We ran DFT-HSE06 on BiMg3H3 in Pm-3m and found that its computed minimum vertical band gap is 2.198 eV.